Calculated properties

With HSE12s, we obtain for Nb3Ru4In (R-3m) a density of states within about 0.2 eV of the Fermi level of 0.630 states/eV per atom.

Calculations on trigonal Ga2Al4As3N3 (P3m1) with DFT-r2SCAN yield a reflectance at 589 nm of 23.69 %, a refractive index at 589 nm of 2.893, an extinction coefficient at 589 nm of 0.093, a refractive index at 193 nm of 1.984 and an extinction coefficient at 193 nm of 2.430.

Calculations on rhombohedral LiCdSeH (R-3m) with PBEsol+D3(BJ) yield a hole mass (harmonic mean over directions) of 0.453 m_e.

With DFT (LDA), we obtain for tetragonal Co3Cd2 (P4/mmm) (remark: doubtful: it includes the strain energy of another functional's geometry) an energy of formation of 0.39 eV/atom.

With DFT-r2SCAN, we obtain for MgCd2Zn3Te6 (Pmm2) an energy of formation of -0.63 eV/atom.

With r2SCAN+D3(BJ), we obtain for Cr2S3Se (P3m1) (-0.5% biaxial strain in the (0001) plane) a volume of 16.8 Å³/atom.

With DFT (LDA), we obtain for Zr2HgAl (P4/mmm) (remark: without LO-TO splitting) a top optical phonon of 326 cm-1.

Calculations on trigonal Sr2In6Cd (P-3m1) with DFT-PBEsol yield a volume of 27.1 Å³/atom.